crystal & space group & case & functional & result \\
\hline
(11-1)-oriented Au2InTe3 surface & Cc & - & r2SCAN+rVV10 & surface energy γ 0.42 J m-2 \\
orthorhombic bismuth metasilicate & Cmc2_1 & - & BSE on r2SCAN & oxygen K-edge XANES linear dichroic signal 2.11 Mb; Bethe-Salpeter exciton binding energy Eb of the first O 1s absorption peak -0.4 eV \\
Hg-1212 (Hg-1212) & - & (101) face & r2SCAN & surface energy γ 0.84 J m-2 \\
delafossite copper gallium oxide & R-3m & temperature: 300, grain: 20, mass of: Ga, mass: 52.0 & Boltzmann equation in r2SCAN+U, with Ga's mass set to 52 & relative coherence contribution to the lattice thermal conductivity at 300 K (BTE, r2SCAN+U, mass of one element modified) 0.56 %; ratio of four-phonon to total scattering for heat-transporting modes at T = 300 K in an r2SCAN+U BTE calculation with the mass of one atomic species altered 14.9 %; phonon mean free path at 50% cumulative lattice thermal conductivity at 300 K (BTE, r2SCAN+U, one element's mass changed) 84.5 nm; κ_lat(300 K) along the a axis from the BTE with r2SCAN+U force constants and mass substitution on one element 24.64 W/(m K); lattice thermal conductivity along the b axis at 300 K (BTE, r2SCAN+U) with the atomic mass of one element modified 24.64 W/(m K); lattice thermal conductivity along the c axis at 300 K (BTE, r2SCAN+U, one element's mass altered) 45.73 W/(m K) \\